Within HSE06, stannite Cu₂ZnGeS₄ in #121 (-1.5% biaxial strain in the (001) plane) is found to have a strain normal to the (001) plane of 1.759 %.